r²SCAN gives substitutional P on the Hf site (PHf) in monoclinic hafnium(IV) oxide (q = -1) a QTAIM charge of a single O atom 4.8 Å away from the defect centre of -1.29 e.

r2SCAN on r2SCAN+rVV10 geometries predicts that a surface O atom (bonded to 3 Al, and to Mo of the adsorbate; 0.1 Å below the adsorbate-free surface's top heavy atom) beside the adsorbed product of the step MoF6 → MoF5* + F* on bare α-Al2O3(0001) (coverage 0.73 per nm²) (remark: the product may have lower forms; less sure, as electrons probably drifted into a level that the hole pulls down) has a Bader atomic charge q(O) in the core-hole final state, hole charge counted of -0.92 e.

r²SCAN gives Hf on Si's site next to interstitial O in α-quartz SiO2 (P3221) (charge -2) a QTAIM charge of a single O atom 2.9 Å away from the defect centre of -1.47 e, an O Bader charge (mean of 2 atoms, 3.1 Å from defect centre) of -1.47 e, a QTAIM charge of a single Si atom 3.1 Å away from the defect centre of 3.19 e, a QTAIM charge of a single O atom 3.2 Å away from the defect centre of -1.60 e, a QTAIM charge of a single O atom 3.8 Å away from the defect centre of -1.61 e and a QTAIM charge of a single O atom 4.4 Å away from the defect centre of -1.51 e.